Computed values

PtZn2Zr in F-43m, No. 216 / r²SCAN+SOC / formation energy: -0.65 eV per atom